rev-vdW-DF2//r2SCAN+rVV10 predicts that NF3 on OH-terminated hexagonal La2O3(0001) with 10.0 OH per square nanometre (coverage 0.83 per nm², intact) (remark: not checked against measurements; one of several forms of this termination; the surface is metastable, as it has a lower form; at best metastable, as a reacted form is lower in r2SCAN+rVV10) has an adsorption energy (negative if bound) of -0.20 eV.

rev-vdW-DF2//r2SCAN+rVV10 gives the reaction Mo(C6H6)2 → C12H11Mo* + H* (by C-H scission, on the surface's metal atoms) at a full inhibitor layer of acetylacetone (enol) (bound by Hacac → C5H7O2* + ½ H2; 3.4 per nm²), less one molecule per cell, on clean TiN(100) surface (1.78 nm² cell) (remark: not checked against measurements; from a constrained structure, not a true saddle; its electronic state is in doubt) a reaction barrier from the adsorbed state of 3.24 eV.